When Mg(ClO₄)₂·4H₂O [C2/m, #12] is calculated with r²SCAN+rVV10, the hole effective mass along the b axis is 4.3 m_0, the effective mass of holes in a direction inclined at 7° to [101̄] is 5.3 m_0 and the effective mass of holes in a direction inclined at 26° to [101] is 16 m_0.